First-principles data

low-density a-InGaZnO4 (ρ = 5.53 g/cm³), Zn atom (neighbours O at 1.89 and 1.92 Å; nearest metal Zn at 2.45 Å; 2.24 Å from the defect) with the most spin in its sphere at an O vacancy holding one H (charge 0; as H on metal; the missing O was bonded to 1 In and 2 Zn; nearest metals Zn at 1.5 Å, Zn at 2.2 Å, In at 2.3 Å, Ga at 3.0 Å and Zn at 3.4 Å) by r²SCAN (remark: not checked against measurements; a learned potential made the glass; it may ionize in a larger cell; the isotropic part lacks core polarization; this form is never the stable one in HSE06) -> ⁶⁷Zn Fermi contact coupling constant 437 MHz, principal value of A(⁶⁷Zn) with the smallest magnitude 425 MHz, intermediate-magnitude ⁶⁷Zn A-tensor principal component 430 MHz, largest-magnitude principal value of the ⁶⁷Zn hyperfine tensor 457 MHz
amorphous multicomponent oxide with In, Ga and Zn cations in a mole ratio of 1:1:4, Zn atom (neighbours O at 1.92, 2.02 and 2.14 Å; H at 1.60 Å; nearest metal Zn at 2.99 Å; 1.6 Å from the defect) at an O vacancy holding one H (charge 0; as H on metal; the missing O was bonded to 1 Ga and 2 Zn; nearest metals Zn at 1.7 Å, Ga at 1.8 Å, Zn at 2.1 Å, Zn at 3.1 Å and Zn at 3.2 Å) by r²SCAN (remark: not checked against measurements; a learned potential made the glass; it may ionize in a larger cell; the isotropic part lacks core polarization; this form is never the stable one in HSE06) -> ⁶⁷Zn Fermi contact coupling constant 41.0 MHz, principal value of A(⁶⁷Zn) with the smallest magnitude 36.8 MHz, intermediate-magnitude ⁶⁷Zn A-tensor principal component 38.5 MHz, largest-magnitude principal value of the ⁶⁷Zn hyperfine tensor 47.8 MHz
amorphous gallium zinc oxide with an atomic Ga:Zn ratio of 2:1, Zn atom (neighbours O at 1.87, 1.91, 2.03 and 2.05 Å; nearest metal Zn at 2.72 Å; 6.49 Å from the defect) at an O vacancy holding one H (charge 0; as H on metal; the missing O was bonded to 2 Ga and 1 Zn; nearest metals Ga at 1.8 Å, Ga at 1.9 Å, Zn at 3.3 Å, Ga at 3.3 Å and Ga at 3.3 Å) by HSE06 on r2SCAN geometries (remark: not checked against measurements; a learned potential made the glass; the structure isn't a minimum in HSE06; it may ionize in a larger cell; the isotropic part lacks core polarization; this form is never the stable one in HSE06) -> ⁶⁷Zn Fermi contact coupling constant 13.7 MHz, principal value of A(⁶⁷Zn) with the smallest magnitude 13.0 MHz, intermediate-magnitude ⁶⁷Zn A-tensor principal component 13.3 MHz, largest-magnitude principal value of the ⁶⁷Zn hyperfine tensor 14.8 MHz